r2SCAN+rVV10 + transition-state theory with a kT/h prefactor run on C DB backed by three Si atoms near the 4H-SiC(1-100)/SiO2 interface, 0.2 Å into the 4H-SiC from interface 1, total charge 0, reaction: C• + H2 → C-H + H (remark: one path at one site in one model; the same calculation in HSE06 missed its lab check) finished: decadic logarithm of the forward rate constant in 1/s, corrected for zero-point energy, at 125 °C = 7.6, decadic logarithm of the forward rate constant in 1/s, corrected for zero-point energy, at 400 °C = 10.0, log10 of the backward rate constant in s⁻¹, including ZPE correction, at 125 °C = 8.7, log10 of the backward rate constant in s⁻¹, including ZPE correction, at 400 °C = 10.6